Calculations on the reaction [CH3][N]1[Si]2[N]([CH3])[C]12[CH3]* → cyclo[C(CH3)(NCH3)N(CH3)Si]* on Ru(10-11) with rev-vdW-DF2 (remark: this method missed its lab check; a bond is so stretched that an adsorbate may be little more than its pieces; further bonds break past the saddle) yield an activation energy (Ea) relative to the adsorbed reactant state of 0.29 eV.